Computed values

Q: What does r2SCAN+rVV10 give for one Ar atom in amorphous SiO2 of low density (at one cell's bottleneck, in a ring of 8 Si and 8 O atoms, centred 2.74 Å from the nearest atom of the undisturbed glass, closest contact Ar to O 2.90 Å, at the transition state) (remark: the glass is a bond-switching model)?
A: The highest harmonic frequency from the guest-only partial Hessian is 150 cm⁻¹ and the rigid-host harmonic frequency ω of guest mode 2 (in descending order of frequency) is 90 cm⁻¹.

Q: What does r2SCAN+rVV10 give for one CH4 molecule in borophosphosilicate glass (BPSG) with 3 B and 2 P atoms per 14 Si atoms (Si$_{28}$B$_6$P$_4$O$_{75}$ cell) (lowest-energy interstitial site of one cell, centre 2.93 Å from the nearest pristine host atom, shortest contact with the host H···O 2.55 Å, static configuration) (remark: the glass is a bond-switching model)?
A: The guest harm. vib. freq. (7th highest, glass fixed) is 1320 cm⁻¹, the guest harm. vib. freq. (8th highest, glass fixed) is 1320 cm⁻¹, the guest harm. vib. freq. (9th highest, glass fixed) is 1310 cm⁻¹, the guest harm. vib. freq. (10th highest, glass fixed) is 250 cm⁻¹, the guest harm. vib. freq. (11th highest, glass fixed) is 210 cm⁻¹ and the guest harm. vib. freq. (12th highest, glass fixed) is 150 cm⁻¹.

Q: What does r2SCAN+rVV10 give for one H2 molecule in organosilicate glass (SiCOH) with two methyl groups to three Si (modelled as Si27C18O45H54) (at one cell's bottleneck, in a ring of 13 Si and 13 O atoms, centred 1.39 Å from the nearest atom of the undisturbed glass, closest contact H to H 2.20 Å, at the transition state) (remark: the glass is a bond-switching model)?
A: The highest harmonic frequency from the guest-only partial Hessian is 4410 cm⁻¹, the rigid-host harmonic frequency ω of guest mode 2 (in descending order of frequency) is 460 cm⁻¹, the harmonic vibrational frequency of the guest's 3rd highest mode with the glass atoms frozen is 240 cm⁻¹ and the guest harm. vib. freq. (4th highest, glass fixed) is 210 cm⁻¹.